Calculated properties

We ran PBEsol on cubic H8N2ClF (F-43m) and found that its volume is 7.5 Å³/atom.